DFT results

Q: What does transition-state theory on optB88-vdW//r2SCAN+rVV10 give for HfCl4 adsorbed on a full inhibitor layer of 1,2,4-triazole (bound by triazole → C2H3N3*; 2.7 per nm²), less one molecule per cell, on W (110), bare (1.48 nm² cell, gas at 10 Pa) (remark: not checked against measurements; with estimated vibrations)?
A: The log10 of the equilibrium fractional coverage by the intact molecule, ignoring reactions (250 °C) is 0.0.

Task: estimate the DFT (r2SCAN) result for P42/nmc-phase Hf0.5Zr0.5O2 with 6.25% O-site vacancies left uncompensated (stress-free, one quasi-random Hf16Zr16O60 cell) (remark: not checked against measurements).
Answer: shortest edge of the pseudocubic cell 5.066 Å, middle edge of the pseudocubic cell 5.072 Å and longest edge of the pseudocubic cell 5.191 Å

Q: What does r2SCAN+rVV10//rev-vdW-DF2 give for the surface reaction cyclo[CCH2CH(O)CHCHCH](ads) → cyclo[CCHCH(O)CHCHCH](ads) + H(ads) on Mo(110) (remark: the same calculation in rev-vdW-DF2 missed its lab check)?
A: The activation barrier from the adsorbed reactant is 0.51 eV.

Q: What does r2SCAN-D4//ωB97X-D3(BJ) give for the Cl-loss channel forming PH2⁻ in DEA to gaseous PH2Cl (remark: not checked against measurements)?
A: The thermochemical threshold energy at 0 K is 2.12 eV.

Q: What does optB88-vdW//rev-vdW-DF2 give for Mo(NH2)I3(ad) → Mo(NH)I3(ad) + H(ad) on β-Mo2N(001) (Mo/N-terminated) (remark: the same calculation in rev-vdW-DF2 missed its lab check; the program warned about an electronic state; close to its periodic image, so may depend on the cell's size)?
A: The activation barrier from the adsorbed reactant is 1.50 eV.

Q: What does DFT (r2SCAN) give for Bi interstitial in hydrogenated amorphous silicon carbonitride (a-SiCN:H, 39 at.% H) (charge -1, mean over cells' lowest sites) (remark: this method missed its lab check; the glass is a bond-switching model)?
A: The distance from Bi to its nearest atom is 2.31 Å.

Task: estimate the ωB97M-V//ωB97X-D3(BJ) result for the gas-phase ion-pair formation e⁻ + Zr(MeCp)Me → ZrMe⁺ + MeCp⁻ + e⁻ (remark: not checked against measurements).
Answer: thermochemical threshold energy at 0 K 9.03 eV

Q: What does DFT (PBEsol) give for antipolar orthorhombic Hf0.5Zr0.5O2 (space group Pbca) in which gadolinium and gallium substitute for 3.12% and 3.12% of the cations, respectively, and 1.56% of the oxygen sites are left empty to compensate (stress-free, one quasi-random Hf15Zr15GdGaO63 cell) (remark: not checked against measurements)?
A: The shortest edge of the pseudocubic cell is 5.016 Å, the middle edge of the pseudocubic cell is 5.074 Å and the longest edge of the pseudocubic cell is 5.230 Å.

Q: What does r2SCAN-D4//ωB97X-D3(BJ) give for the gas-phase DEA pathway of ZnCl(O2CH) with ZnCl⁻ as the ionic fragment and O2CH as the neutral fragment (remark: not checked against measurements)?
A: The thermochemical threshold energy at 0 K is 2.06 eV.

Task: estimate the DFT (r2SCAN) result for P at the Hf position in monoclinic HfO2 [P21/c] (charge +1) (remark: such values missed their lab check, which had only other elements; the frozen core may make Hf's shifts 10 to 20% too large).
Answer: initial-state Hf 4f binding-energy shift from the perfect crystal (one atom 3.0 Å from the defect's centre) 0.61 eV, initial-state Hf 4f binding-energy shift from the perfect crystal (one atom 3.5 Å from the defect's centre, the 3rd highest in value of 3 sorts there) 0.13 eV, initial-state Hf 4f binding-energy shift from the perfect crystal (one atom 3.5 Å from the defect's centre, the 2nd highest in value of 3 sorts there) 0.39 eV, initial-state Hf 4f binding-energy shift from the perfect crystal (one atom 3.5 Å from the defect's centre, the highest in value of 3 sorts there) 0.48 eV and initial-state Hf 4f binding-energy shift from the perfect crystal (one atom 4.0 Å from the defect's centre) 0.18 eV

Task: estimate the rev-vdW-DF2 result for SiBr2 adsorbed on Si-terminated tetragonal WSi2(112) (remark: this method missed its lab check on binding energies).
Answer: harmonic free energy of adsorption at 10 Pa (200 °C) -0.93 eV, harmonic free energy of adsorption at 10 Pa (300 °C) -0.66 eV and harmonic free energy of adsorption at 10 Pa (400 °C) -0.39 eV

Q: What does scalar-relativistic r2SCAN give for an isolated pair of neutral Fe and Rb atoms (lowest electronic state found, spin-unrestricted)?
A: The net number of unpaired spins (1.2 Å apart) is 1, the net number of unpaired spins (1.3 Å apart) is 1, the net number of unpaired spins (1.4 Å apart) is 1, the net number of unpaired spins (1.5 Å apart) is 1, the net number of unpaired spins (1.6 Å apart) is 1 and the net number of unpaired spins (1.8 Å apart) is 3.

Q: What does r2SCAN+rVV10 on rescaled rev-vdW-DF2 geometries give for S substituting for one Ni atom at a depth of 3.8 Å in Si-terminated NiSi2(111) (S relaxes off the site) (remark: the same calculation in rev-vdW-DF2 missed its lab check on pure metals)?
A: The substitution energy (S taken from gaseous H2S minus H2, Ni returned to ferromagnetic solid Ni) is 4.65 eV.

Task: estimate the ωB97M-V//PBE0-D3(BJ) result for the gas-phase reaction Ag(dmamp) → Ag + dmamp (dmamp: 1-dimethylamino-2-methyl-2-propoxo) (remark: not checked against measurements).
Answer: bond dissociation enthalpy at 298 K 226.4 kJ/mol, Gibbs energy of reaction at 298 K and 1 bar 184 kJ/mol, Gibbs energy of reaction at 500 K and 1 bar 154 kJ/mol and Gibbs energy of reaction at 700 K and 1 bar 124 kJ/mol

Task: estimate the r2SCAN-D4/SMD//B3LYP-D4 with no outer waters result for the aqueous equilibrium [Hf(OH)2(H2O)6]²⁺ + C6H6O2 ⇌ [Hf(C6H5O2)(OH)(H2O)5]²⁺ + 2 H2O (ligand, in any protonation state: catecholate) (remark: not checked against measurements, and ωB97M-V/SMD's mean absolute error on binding constants is 8.1 log units).
Answer: log10 of the equilibrium constant at 25 °C 2.4

Q: What does DFT (r2SCAN) give for self-trapped holes (a peroxide at charge +2) in amorphous InGaZnO4 (cooled at 3 K/ps) (on atoms within a few Å of an O site at the top of the valence band, originally bonded to Ga at 1.82 Å, Zn at 1.98 Å, Zn at 2.02 Å, Zn at 2.11 Å, Fermi level at the conduction band minimum, against the perfect film) (remark: a learned potential made the glass; not checked against measurements, and a related check on crystals missed; a single hole may be bound too weakly; one site in one model; the holes would rather be in the valence band)?
A: The formation energy (charge +1) is 1.47 eV.

Task: estimate the r2SCAN on r2SCAN+rVV10 geometries result for a freestanding Hf0.5Zr0.5O2 membrane with (111) faces and 5 cation layers, derived from the centrosymmetric Pbcn polymorph (indexed on a 4.9 × 5.7 × 5.2 Å cell, Hf and Zr in alternate planes, with 4 H2O taken up on each face per 48 Å² cell) (remark: not checked against measurements; some molecules are loosely bound and turn easily; sensitive to the arrangement of H).
Answer: magnitude of the difference between its faces' vacuum levels 0.75 eV

Task: estimate the r2SCAN+rVV10 result for an MFM capacitor at 0 V (ferroelectric: tetragonal P4mm BaTiO3 (001), both electrodes: Ir (001)) (16 cation planes thick, ending in TiO2 below and BaO above, fcc Ir strained to fit the film, abrupt single-domain model, polarized away from the top interface) (remark: not checked against measurements; carriers spilled into the film in r2SCAN+rVV10, so barriers and fields reflect a pinned band edge, not the interface).
Answer: out-of-plane polarization in the film's middle as a share of the bulk's 87 %

Q: What does DFT (r2SCAN) give for a complex of C at the Si position and a Si-site vacancy in zinc-blende SiGe (an ordered alloy, net spin 1 μB at charge +1 and 0 μB at charge 0) (remark: the same atoms are lower as another defect; the spin is unsure; may be a broken-symmetry spin state; one charge would lose its carrier to a band; such energies were too low in their lab check)?
A: The vertical emission energy if radiative (electron capture at charge +1) is 0.75 eV.

Task: estimate the transition-state theory on ωB97M-V//r2SCAN+rVV10 result for (3-aminopropyl)triethoxysilane adsorbed on amorphous Al2O3 with 7.2 OH per nm² (1.11 nm² cell, gas at 10 Pa) (remark: not checked against measurements; crowded by its periodic images; one patch of a glass that a learned potential made; the slab has a lower form).
Answer: log10 of the equilibrium fractional coverage by the intact molecule, ignoring reactions (250 °C) 0.0

Q: What does r2SCAN+rVV10 give for the reaction Cl* + H* → HCl(g) (recombinative desorption) at the two atoms of one dimer (Si-Cl and Si-H) on otherwise adsorbate-free Si(001) 2×1 surface with one C atom in the subsurface directly under the adsorption site (2.36 nm² cell) (remark: not checked against measurements)?
A: The reaction energy (to the separated products) is 3.12 eV.

Task: estimate the ωB97M-V/SMD//B3LYP-D4 result for the aqueous cleavage of the Si-H bond of Si(GeH3)(SiH3)2-H (a cluster model of SiGe) by HF2⁻ (3 further explicit waters, etchant at 1 mol/L, direct path with no adduct) (remark: this method missed its lab check).
Answer: electronic energy of the reactant complex relative to the separated reactants -24.7 kJ/mol, electronic energy of the transition state relative to the separated reactants (Si-F forms, Si-H breaks and H transfer) 64.0 kJ/mol and electronic energy of the product complex relative to the separated reactants -74.0 kJ/mol

Task: estimate the ωB97X-D3(BJ) result for the prereaction complex for gas-phase formation of CoH(CH3O)(CO)2(NO) from Co(CO)2(NO) and CH3OH by oxidative addition (OA) (singlet) (remark: spin-contaminated).
Answer: entropy at 298 K and 1 bar relative to the separated reactants -149.9 J/(mol K), total Hirshfeld charge on the first reactant's atoms -0.20 e and magnitude of the net spin population on the first reactant's atoms 0.01

Q: What does RPBE//rev-vdW-DF2 give for an adlayer of CH3 on Si-terminated CoSi2(111) (1.12 nm² cell) (remark: not checked against measurements; the surface itself rearranges; at best metastable in rev-vdW-DF2; a forced packing, past saturation; the thin slab's top layer has slid)?
A: The mean adsorption energy per adsorbate (negative if bound) (11.7 per nm²) is -1.00 eV.

Q: What does HSE06 on r2SCAN geometries give for a Ga atom (neighbours O at 1.85, 1.88 and 1.90 Å; nearest metal In at 3.06 Å; 2.57 Å from the defect) with the most spin in its sphere at an O vacancy holding one H (charge 0; as H on metal; the missing O was bonded to 2 In, 1 Ga and 1 Zn; nearest metals In at 1.9 Å, Zn at 2.0 Å, Ga at 2.6 Å, In at 2.6 Å and Zn at 3.0 Å) in amorphous oxide with a metal composition of In:Ga:Zn = 1:3:6 (remark: not checked against measurements; a learned potential made the glass; this method's Ga and In couplings were 30 to 70% too small in two measured radicals; the isotropic part lacks core polarization; this form is never the stable one in HSE06)?
A: The isotropic ⁶⁹Ga hyperfine coupling is 2693 MHz, the principal ⁶⁹Ga hyperfine value (smallest in size) is 2615 MHz, the principal ⁶⁹Ga hyperfine value (middle in size) is 2618 MHz and the principal ⁶⁹Ga hyperfine value (largest in size) is 2846 MHz.

Q: What does rev-vdW-DF2 give for the reaction Al(CH3)3* → Al(CH3)2* + CH3* on Al-terminated RuAl(100) precovered with 2.5 acac per nm² (1.61 nm² cell, acac: acetylacetonate) (remark: this method missed its lab check on clean surfaces' barriers; it binds differently on the clean surface; the clean surface's cell may differ in width)?
A: The energy of the transition state less that on the clean surface, both relative to the gas is 0.54 eV.

Q: What does LC-ωPBE-D3(BJ)/SMD//B3LYP-D4 give for the aqueous cleavage of the Si-N bond of Si(NH2)2F-NHSiH3 (a cluster model of silicon nitride) by H2O2 (keeping its O-O bond) (3 further explicit waters, etchant at 1 mol/L, associative path) (remark: this method missed its lab check; in ωB97M-V/SMD it lies below a neighboring minimum, so is no barrier from that side; a structure keeps a stray imaginary mode)?
A: The Gibbs energy of the second transition state relative to the separated reactants (H transfer, 25 °C) is 42.5 kJ/mol.

Task: estimate the RPBE ΔSCF on r2SCAN+rVV10 geometries result for a C atom (bonded to 3 H and C; 5.5 Å above the adsorbate-free surface's top heavy atom; one of 3 alike) of intact adsorbed Si(OEt)4 on (2×2)-O/Ru(0001) (0.25 ML, hcp hollow) (coverage 0.99 per nm²) (remark: not checked against measurements; the hole is probably overscreened in this small cell; a charge-transfer final state, so the main line may lie higher).
Answer: core-level C 1s binding-energy shift (relative to C bonded to 3 H and C in gaseous Si(OEt)4, after adding the adsorbate-free surface's work function) 0.85 eV

Q: What does r2SCAN+rVV10 give for the band of the Si-Si stretch of SiH3 bonded to Si (mixed with the Ge-Si stretch of SiH2 bonded to Ge and Si; one mode per cell) at the reacting site after the step Si2H6(g) → Si2H5* + H* (at two bonded surface atoms (bare Ge and bare Ge)) on otherwise H-covered Si(110) (1.3 nm² cell) (remark: the product may have lower forms)?
A: The harmonic wavenumber is 450 cm-1.

Task: estimate the hybrid DFT (HSE06) result for an O vacancy near the interface of amorphous SiO2 on amorphous InGaZnO4 (0.8 Å into the amorphous InGaZnO4 from interface 1, at a site bonded to 1 Ga + 1 In + 1 Si) (remark: one site in one model).
Answer: net spin moment (charge state 0) 0.00 μB and shortest distance across the vacancy, Si-In (charge state 0) 2.64 Å

Q: What does optB88-vdW on rev-vdW-DF2 geometries give for an ordered monolayer of the carboxylic acid C13H10O2 (R-COOH → RCOO* + ½ H2, R = biphenyl-4-yl) on bare (111)-oriented copper surface (3.64 molecules per nm², 1 per cell) (remark: not checked against measurements)?
A: The reaction energy per molecule (from the uncoated surface and the gas, negative if favourable) is -1.54 eV.

Task: estimate the DFT (r2SCAN) result for Hf0.5Zr0.5O2:Er (6.25 cat%) in the monoclinic P21/c phase with compensating V_O on 1.56% of sites (clamped to the polar phase's (111) plane at 0% biaxial strain, in its own lowest orientation, one quasi-random Hf15Zr15Er2O63 cell) (remark: not checked against measurements; the monoclinic phase is strongly distorted).
Answer: shortest edge of the pseudocubic cell 5.107 Å, middle edge of the pseudocubic cell 5.204 Å and longest edge of the pseudocubic cell 5.409 Å